Q: What does HSE give for O on As's site next to a vacancy of Ga in zinc-blende GaAs (space group F-43m) (charge 0, spin 1, about Cs symmetry, nucleus: As with 4 Ga at 2.45 to 2.49 Å, 6.77 Å from the atom with the most spin, mean of 2 alike)?
A: The ⁷⁵As NQCC is 18.6 MHz, the asymmetry parameter η is 0.18, the atomic spin population (Voronoi partitioning) is 0.030 electrons, the local s-channel spin population (PAW-sphere projection) is 0.001 electrons and the p-orbital spin population in the atom's PAW sphere is 0.016 electrons.

Task: estimate the PBEsol on HSE06 geometries result for As on Si's site next to interstitial H in alpha-quartz SiO2 (space group P3221) (charge +1, spin 1/2, about C1 symmetry, nucleus: As with 4 O at 1.71 to 2.20 Å, part of the defect and with the most spin) (remark: this charge is never the stable one).
Answer: ⁷⁵As NQCC -67.9 MHz and atomic spin population (Voronoi partitioning) 0.365 electrons

Task: estimate the PBEsol on HSE06 geometries result for As on N's site in wurtzite AlN (space group P63mc) (charge +3, spin 1/2, about C1 symmetry, nucleus: As with 1 N at 1.97 Å and 4 Al at 2.28 to 2.53 Å, part of the defect and with the most spin).
Answer: ⁷⁵As NQCC -343 MHz and atomic spin population (Voronoi partitioning) 0.440 electrons

Q: What does DD-PBE0 on HSE06 geometries give for As_i in Si (charge 0, spin 1/2, about Cs symmetry, nucleus: As with 3 Si at 2.27 to 2.71 Å, part of the defect and with the most spin)?
A: The ⁷⁵As NQCC is 114 MHz and the atomic spin population (Voronoi partitioning) is 0.378 electrons.

Task: estimate the HSE result for As_O in β-Ga2O3 (charge +2, spin 1/2, on the O site with 3 Ga at a mean 1.91 Å, about C1 symmetry, nucleus: As with 1 O at 1.83 Å and 2 Ga at 2.31 to 2.48 Å, part of the defect and with the most spin) (remark: this charge is never the stable one).
Answer: ⁷⁵As NQCC -341 MHz, asymmetry parameter η 0.58, atomic spin population (Voronoi partitioning) 0.563 electrons, local s-channel spin population (PAW-sphere projection) 0.009 electrons, p-orbital spin population in the atom's PAW sphere 0.335 electrons and atomic d spin population ρd (PAW sphere) 0.004 electrons

Q: What does HSE give for As_Si-O_i in 4H-SiC (4H polytype, charge 0, spin 1/2, on the quasi-cubic site of Si, about C1 symmetry, nucleus: As with 4 C at 1.89 to 1.92 Å, part of the defect, 3.66 Å from the atom with the most spin) (remark: this charge is never the stable one; probably depends on the cell's size)?
A: The ⁷⁵As NQCC is -27.6 MHz, the asymmetry parameter η is 0.56, the atomic spin population (Voronoi partitioning) is 0.007 electrons, the local s-channel spin population (PAW-sphere projection) is 0.004 electrons, the p-orbital spin population in the atom's PAW sphere is 0.001 electrons and the atomic d spin population ρd (PAW sphere) is 0.001 electrons.

Task: estimate the HSE result for As_N-Va_Ga in GaN (charge -2, spin 1/2, about Cs symmetry, nucleus: As with 3 Ga at 2.36 to 2.37 Å, part of the defect and with the most spin).
Answer: ⁷⁵As NQCC 169 MHz, asymmetry parameter η 0.07, atomic spin population (Voronoi partitioning) 0.352 electrons, local s-channel spin population (PAW-sphere projection) 0.087 electrons, p-orbital spin population in the atom's PAW sphere 0.164 electrons and atomic d spin population ρd (PAW sphere) -0.001 electrons